RPBE gives a Ge-on-Ni substitution in Ni₂Si [Pnma] (4c nickel site, first neighbor a silicon atom 2.32 Å away) (remark: not checked against measurements) a formation energy relative to that of Ge's most stable site (extreme Ni-rich limit, where a native defect costs no energy) of 3.07 eV, a formation energy relative to that of Ge's most stable site (extreme Si-rich limit, where a native defect costs no energy) of 0.00 eV and a formation energy relative to that of Ge's most stable site (chemical potentials midway between their two extremes) of 1.53 eV.
r²SCAN predicts that a Ge-on-Si substitution in TiSi₂ [Cmcm] (4c silicon site, first neighbor another silicon atom 2.51 Å away) (remark: not checked against measurements) has a formation energy relative to that of Ge's most stable site (extreme Ti-rich limit, where a native defect costs no energy) of 0.02 eV, a formation energy relative to that of Ge's most stable site (extreme Si-rich limit, where a native defect costs no energy) of 0.02 eV and a formation energy relative to that of Ge's most stable site (chemical potentials midway between their two extremes) of 0.02 eV.